Calculated properties

r2SCAN gives interfacial Bi in the Cu(111)/TaN(111) coincidence cell (rocksalt TaN terminated by Ta) (most stable site, one solute atom per 0.72 nm², matched at 13:9 surface cells, rotated by 13.9°, TaN strained by -2.3% and -2.3%) (remark: an idealized interface, with no sites tried inside the TaN; the partner has distorted) a shortest Bi-Cu distance from the solute of 2.65 Å, a Bader charge of the Bi solute of 0.10 e and a Voronoi volume of the Bi solute of 13.7 Å³.